r2SCAN meta-GGA predicts that the NdCoGe3(100) surface [I4mm] (top layer NdCoGe3, then NdCoGe3) has an outer atoms move out from slab middle (Nd) of -0.18 Å, an outer atoms move out from slab middle (Ge) of 0.10 Å and an outer atoms move out from slab middle (Co) of -0.19 Å.
r2SCAN meta-GGA predicts that a (102)-oriented surface of ZnTiN2 (zinc titanium nitride) [I-42d] (top layer ZnTiN2, then ZnTiN2) has an outer atoms move out from slab middle (Ti) of 0.00 Å and an outer atoms move out from slab middle (Zn) of -0.29 Å.
r2SCAN meta-GGA predicts that the Zr5Sn3Si(10-11) surface [P6_3/mcm] (top layer a half layer of Zr2Si, then Sn) has an outer atoms move out from slab middle (Zr) of -0.33 Å and an outer atoms move out from slab middle (Si) of 0.23 Å.
r2SCAN meta-GGA gives the (102) surface of MgBeSe2 [I-42d] (ending in Se over Mg2Be2Se2) an outer atoms move out from slab middle (Se) of 0.07 Å.
r2SCAN+rVV10 gives the C5H3ClCuNS(001) surface [P2_1/c] (top layer H, then H, C (out of CH), C (out of CN), Cl (out of CSCl), C, C, CS (out of CSCl), N (out of CN), H (out of CH), Cu and H) an outer atoms move out from slab middle (H) of 0.20 Å.
r2SCAN+rVV10 gives the Ba2GeP2(001) surface [P2_1/c] (top layer Ge, then Ba) an outer atoms move out from slab middle (Ge) of -0.40 Å.
r2SCAN+rVV10 predicts that the CdZnTe2(110) surface [I-42d] (top layer Te, then CdZn) has an outer atoms move out from slab middle (Te) of 0.21 Å.
r2SCAN meta-GGA predicts that the Sr4Ta2O9(10-10) surface [P6_3/m] (top layer 2 Sr (out of Sr2Ta2), then 2 O, O, O, 2 Ta (out of Sr2Ta2) and 2 O) has an outer atoms move out from slab middle (Sr) of -0.18 Å.
r2SCAN meta-GGA predicts that the Chevrel-phase TbMo6S8(11-20) surface (top layer a half layer of S, then a half layer of S and Mo) has an outer atoms move out from slab middle (S) of 0.07 Å.
r2SCAN meta-GGA gives the beta-zirconium(310) surface (top layer a half layer of Zr, then Zr) an outer atoms move out from slab middle (Zr) of -0.40 Å.
r2SCAN meta-GGA gives the HoIn3(110) surface [Pm-3m] (top layer a half layer of In, then HoIn) an outer atoms move out from slab middle (In) of -0.14 Å.
r2SCAN+U gives the BaZnMnF6(11-20) surface [P312] (top layer F, then F and F) an outer atoms move out from slab middle (F) of -0.30 Å.